First-principles data

| Crystal | Space group | Method | Remark | Highest zone-center phonon frequency [cm-1] |
|---|---|---|---|---|
| CsKNaSb | P-3m1 | HSE06 | without LO-TO splitting | 143 |